We ran r2SCAN on GaScSr₂O₅ in Ima2, #46 and found that its compression modulus is 123 GPa.
We ran HSE06 on Ru₂CuBa₃O₉ in P2₁/m, #11 and found that its calculated energy band gap is 2.66 eV.
We ran r2SCAN on Pt₂RhCr in I4/mmm, #139 and found that its bare conduction-electron plasma energy E_p is 5.01 eV, its minimum principal-axis bare plasma energy ħω_p,min is 4.30 eV, its localized surface plasmon resonance quality factor −ε_1/ε_2 at 633 nm is 0.53, its solar absorptance at zero transmittance is 29 %, its VLT (10 nm film) is 17 % and its hyperbolic spectral bandwidth Δ(ħω) is 0.00 eV.
We ran r2SCAN on HfSc₂P₂ in P4/mbm, #127 and found that its compression modulus is 114 GPa.
When LuNaPo₂ in R-3m, #166 is calculated with r²SCAN+rVV10 shifted to the HSE06 gap, the static index of refraction (electronic only) is 2.89, the optical permittivity ε_opt is 8.37, the 589 nm refractive index is 3.57, the Δn(λ → ∞) is 0.233, the birefringence at a wavelength of 589 nm is 0.665 and the direct optical absorption onset E_onset at 1 μm⁻¹ is 2.23 eV.
We ran r2SCAN on Ir₃Cr in Pm-3m, #221 and found that its mean atomic volume is 13.8 Å3/atom.
We ran r2SCAN on ScCo2Sn in Fm-3m and found that its bare conduction-electron plasma energy E_p is 3.77 eV, its lowest plasmon energy ħω_pl is 14.96 eV, its solar absorptance at zero transmittance is 51 %, its VLT (10 nm film) is 25 % and its interband ε_2 averaged over 800–2500 nm is 17.
We ran r2SCAN on IrBi₂YO₈ in Cmmm, #65 and found that its Fermi-level DOS projected onto Y 4d orbitals (per eV per Y atom) is 0.034, its Fermi-level DOS projected onto Bi 6s orbitals (per eV per Bi atom) is 0.21, its Fermi-level DOS projected onto Bi 6p orbitals (per eV per Bi atom) is 0.021, its Fermi-level DOS projected onto Ir 5d orbitals (per eV per Ir atom) is 0.42 and its Fermi-level DOS projected onto O 2p orbitals (per eV per O atom) is 0.18.
When PaY₂Tl₂Se₆ in C2/m, #12 is calculated with r²SCAN+rVV10, the m_e* is 2.90 m0.
We ran r2SCAN on VZr₆Te₂ in P-62m, #189 and found that its electron occupation of the 4d subshell per zirconium atom is 3.2, its centre of gravity of the occupied Zr 4d states with respect to the Fermi energy is -1.76 eV, its electron occupation of the 3d subshell per vanadium atom is 3.9, its centre of gravity of the occupied V 3d states with respect to the Fermi energy is -1.55 eV, its electron occupation of the 5s subshell per tellurium atom is 1.6 and its centre of gravity of the occupied Te 5s states with respect to the Fermi energy is -13.17 eV.
We ran r2SCAN on AlNi₅ in C2/m, #12 and found that its site-resolved magnetic moment (Al) is -0.03 μB.
We ran r2SCAN on Tm₅S₇ in C2/m, #12 and found that its interband contribution to ε_2 at 3 eV is 0.45 and its interband contribution to ε_2 at 5 eV is 8.6.
When TiAl₂Ca₃O₈ in P2₁, #4 is calculated with r2SCAN, the calculated energy band gap is 3.56 eV.
We ran r²SCAN+U+rVV10 on CoPbKCl₅ in C2/c, #15 and found that its average Bader volume of K is 22.8 Å³, its average Bader volume of Pb is 24.3 Å³, its average Bader volume of Co is 13.2 Å³ and its average Bader volume of Cl is 35.2 Å³.
We ran r²SCAN+rVV10 shifted to the HSE06 gap on Ba8Bi4H2O in I4/mmm and found that its index of refraction at 589 nm for light polarized perpendicular to the c-axis is 3.60 and its refractive index along the c axis at 589 nm is 4.06.
We ran r²SCAN+rVV10 on NdCl3·6H2O in P2/c and found that its compression modulus is 26 GPa.